the gas-phase ligand exchange between Ir(acac)(CO)$_{2}$ and AlH(CH$_{3}$)$_{2}$ yielding IrH(CO)$_{2}$ and Al(acac)(CH$_{3}$)$_{2}$ (acac: acetylacetonate) was studied in PBE0-D3(BJ)//ωB97X-D3(BJ) (remark: not checked against measurements; a lower saddle may exist), where its enthalpy change at 298 K from the separated reactants to the singlet activated complex of step 2 of 2 equals -129.8 kJ mol⁻¹.
Within ωB97X-D3(BJ), the reactant complex (RC) for IrCl₃ + (CH₃)₃CNH₂ → Ir((CH₃)₃CNH)Cl₂ + HCl (protolysis, gas phase) (triplet) is found to have a length of the Ir–Cl bond that is cleaved in the reaction of 2.26 angstrom, an Ir-Cl MBO (bond broken on reaction) of 0.93, a length of the H–N bond that is cleaved in the reaction of 1.02 angstrom, a H-N MBO (bond broken on reaction) of 0.94, a d(Ir–N) for the bond formed by the reaction of 2.09 angstrom and a Mayer bond order for the iridium–nitrogen bond established in the course of the reaction of 0.55.
Within rev-vdW-DF2, the band of the symmetric Hf-N stretch of N bonded to two C and Hf (mixed with the rock of CH3 bonded to N; symmetric N-C stretch of CH3 bonded to N; one mode per cell) at the reacting site after the step Hf(NMe2)4 → Hf(NMe2)3* + NMe2* on p(2×2) asymmetric-dimer phase of bare Ge(100) (1.3 nm² cell) (remark: not checked against measurements; the product may have lower forms) is found to have an IR intensity per cell from the dynamic dipole normal to the surface of 4.9 km/mol.
Within r2SCAN+rVV10, F/GaAs(110) with 17.7 F atoms nm⁻² adsorbed on the originally clean surface (1.35 nm² cell) (remark: a rebuilt layer, which a real surface needn't reach; this method missed its lab check on level shifts) is found to have a valence band maximum of the slab's upper half relative to vacuum of -6.59 eV and a conduction band minimum of the slab's upper half relative to vacuum of -5.03 eV.
An O atom (bonded to 3 Ga; 2.85 Å from the defect) at interstitial H (charge +1; as a hydroxyl; nearest metals Zn at 2.4 Å, Ga at 2.5 Å, Ga at 2.8 Å, Ga at 2.8 Å and Ga at 2.9 Å) in amorphous Ga-Zn oxide (Ga:Zn = 2:1) was studied in r2SCAN (remark: such values missed their lab check; a learned potential made the glass; includes a lasting rearrangement of the glass), where its ¹⁷O NMR quadrupolar coupling parameter C_Q equals 5.53 MHz and its electric field gradient asymmetry parameter equals 0.28.
Within PBEsol, the band of the in-plane vibration of H bonded to three Ir (the higher in wavenumber of 2 such; one mode per cell) at the reacting site before the step F* + H* → HF (earlier: HF dissociates at a bond to H) on bare Ir(111) (1.0 nm² cell) (remark: such values missed their lab check in r2SCAN+rVV10) is found to have a harmonic normal-mode frequency of 711 cm^-1.
Within r2SCAN on r2SCAN+rVV10 geometries, an F atom (in F5W; bonded to W, and to Co of the surface; F-W 2.01 Å, F-surface Co 2.09 Å; one of 2 alike) of the adsorbed product of the step WF6 → WF5* + F* on clean Co(0001) (coverage 1.19 per nm²) (remark: the product may have lower forms) is found to have a ground-state Bader charge of F of -0.68 e, a F Bader charge (core-hole state, incl. hole charge) of -0.03 e and a screening electrons gained by the adsorbate with the core hole (Bader count, which overstates charge transfer) of 0.67.
penetration of atomic fluorine into the scandium-terminated (010) surface of ScSi (axes c < a < b, the most weakly bound atom of an adsorbed layer of 10.3 F atoms/nm² (6 per cell), with the others left on the surface, from its most stable site on the surface to that up to 2.15 Å deep) was studied in BEEF-vdW on rescaled rev-vdW-DF2 geometries (remark: not checked against measurements; the saddle leads to a state with another adatom moved), where its overall energy barrier without zero-point correction equals 1.03 eV.
Within HSE06, $\mathrm{Zn_{i}}$ in tetragonal InAlP$_{2}$ in P$\bar{4}$m2 (with the pure elements as reservoirs) (remark: a lower state may be missing; not checked against measurements) is found to have a formation energy (E$_{F}$ = E$_{g}$/2) of 1.87 eV, a defect charge state q (E$_{F}$ at midgap) of 2 e, an E$_{form}$ at the VBM (q = +2) of -0.39 eV, an E$_{form}$ at the VBM (q = +1) of 1.12 eV and an E$_{form}$ at the VBM (q = 0) of 3.07 eV.
Within r2SCAN, a Zn atom (with a share of the trapped electrons; neighbours O at 1.94, 1.97 and 2.01 Å; nearest metal In at 2.50 Å; 3.86 Å from the defect) at interstitial H (charge -1; as a hydroxyl; nearest metals Zn at 2.5 Å, Zn at 2.6 Å, Zn at 2.6 Å, Zn at 2.7 Å and In at 2.7 Å) in amorphous In-Zn oxide (In:Zn = 1:5) (remark: not checked against measurements; a learned potential made the glass; it may ionize in a larger cell; metals trap two of the electrons, and in HSE06 such forms are almost never as stable as charge +1; includes a lasting rearrangement of the glass; without the cell's charged background, about 0.2 eV higher per unit of positive charge; with the core hole its sign may differ) is found to have an initial-state Zn 1s core-level binding energy shift relative to the Zn average in the defect-free film of 0.60 eV and an initial-state Zn 1s core-level binding energy shift relative to the same atom in the defect-free structure of 0.11 eV.
the protonolysis reaction TiCl$_{4}$(g) + CH$_{3}$SH(g) → Ti(CH$_{3}$S)Cl$_{3}$(g) + HCl(g) was studied in ωB97M-V//ωB97X-D3(BJ), where its Eckart-barrier tunneling enhancement factor at the highest saddle point at 100 °C equals 1.1, its Eckart-barrier tunneling enhancement factor at the highest saddle point at 200 °C equals 1.1, its Eckart-barrier tunneling enhancement factor at the highest saddle point at 300 °C equals 1.1 and its Eckart-barrier tunneling enhancement factor at the highest saddle point at 400 °C equals 1.
Within LAK on r2SCAN geometries, an In atom (bonded to 6 O at 2.10 to 2.47 Å) in amorphous ternary oxide containing indium and gallium in a mole ratio of 1 to 2 (defect-free, quenched sample 5) (remark: such values missed their lab check, which had only other elements; a learned potential made the glass) is found to have a quadrupole coupling constant C_Q of ¹¹⁵In of -226 MHz.
Within ωB97M-V/SMD//B3LYP-D4, the intermediate in the aqueous oxidation of the Si-Si bond of SiH(OH)2-SiH3 (a cluster model of silicon) by H2O2 with NH3 (3 further explicit waters, etchant at 1 mol/L, its parts already together, multistep oxidation; at this point: adduct) is found to have a Wiberg index of the scissile Si–Si bond to the leaving group of 0.85, an IAO-derived charge of the silicon center of 1.25 e and a leaving-silicon IAO charge of 0.24 e.
Within LDA, monolayer SnTe (SnS type) (at +4% biaxial strain, in a form that is relaxed from a start with the two planes slid opposite ways, and the metals close together between the chalcogens, on the polar form's lattice) (remark: not checked against measurements; the gap closes, so it's sensitive to the k-mesh) is found to have a total energy with respect to the polar structure of 249.70 meV per 4-atom cell.
One impact of a neutral 50 eV Ar atom on non-crystalline SiO$_{2}$ with 2.1 O–Si(CH3)3 and 2.1 OH per nm² (incident along the normal, aimed at a point 0.1 Å from the highest Si atom, on a line that passes 1.55 Å from H 1.8 Å above the top and 1.67 Å from H 1.9 Å above the top, slab at 0 K) was studied in r2SCAN molecular dynamics (remark: the total energy wasn't well conserved; one trajectory, not a mean; a learned potential made the glass), where its kinetic energy of the atoms remaining in or on the target in the last MD frame (349 fs) equals 13.79 eV, its potential-energy increase ΔE$_{p}$ in the final frame, at 349 fs equals 18.95 eV and its energy lost to the surrounding solid (modeled as damping) by the end of the simulation at 349 fs equals 17.08 eV.
Within PBEsol on HSE06 geometries, $\mathrm{Sc_{Ga}}$–$\mathrm{F_{i}}$ in wurtzite gallium mononitride in P6$_{3}$mc (charge 0, spin 1/2, about Cs symmetry, nucleus: Ga with 4 N at 1.95 Å, 1.95 Å from the atom with the most spin, mean of 2 alike) (remark: this charge is never the stable one; the isotropic part lacks core polarization) is found to have a Fermi contact term for ⁶⁹Ga of -67.1 MHz and an axial hyperfine coupling constant b of ⁶⁹Ga (with A∥ = a + 2b) of -1.42 MHz.